First-principles data

According to DFT-PBEsol, La2NiZrO6 (R-3, rhombohedral) (remark: not the ground state; doubtful) has a directionally averaged hole effective mass (harmonic mean) of 1.003 m₀.
According to HSE06+D3, OsHBr2Cl4 (C2/m, monoclinic) has a volume per atom of 27.1 Å³/atom.
At the DFT-r2SCAN level, Ge4SiC (P3m1, trigonal) shows a volume per atom of 18.5 Å³/atom.
At the DFT (LDA) level, Mn3ZnSeTe3 (P3m1, trigonal) (on the lattice of Cd3ZnSeTe3) shows a maximum atom-resolved spin moment of 4.316 μ_B.
According to DFT-r2SCAN, Ti2PtAl3 (Cmmm, orthorhombic) has a volume per atom of 15.3 Å³/atom.
At the optB88-vdW level, niobium diselenide (NbSe2) (C2/m, monoclinic) shows a density of states within about 0.4 eV of the Fermi energy of 0.564 states/eV per atom.
At the MACE-MPA-0 (machine-learned potential) level, Ti3ZrC3 (Cmcm, orthorhombic) shows a lowest q = 0 optical phonon frequency ν_opt (minus sign if imaginary) of 141.0 1/cm.
According to DFT-HSE06, Mn2C (Pnnm, orthorhombic) (spins up-up-down-down) (remark: doubtful: it includes the strain energy of another functional's geometry) has an energy relative to the solution from a ferromagnetic initial guess of 370.0 meV per Mn atom.
According to DFT-r2SCAN, MgMnO2 (P21/m) (+0.75% shear strain between [100] and [010]) has a CBM effective mass of 0.36 m₀.
At the DFT-PBEsol level, RuCo2NiGe2 (P3m1) (on the lattice of RuCo2NiSi2) shows a density of states within about 0.2 eV of the Fermi energy of 0.772 states/eV per atom, a degree of spin polarisation around E_F of -22.27 %, a maximum atom-resolved spin moment of 0.380 μ_B, an E_MAE (easy axis > 0) of -0.011 meV per atom, a K_u of -0.154 MJ/m³ and a m_L (most magnetic element) of 0.006 μ_B.
According to PET-OMat-S (machine-learned potential), CoPtNi2Al4 (I4mm, tetragonal) has a volume per atom of 12.7 Å³/atom.
At the DFT-PBEsol level, MgLi2GeS4 (I-42m, tetragonal) (remark: doubtful) shows a cell length c of 11.03 angstrom.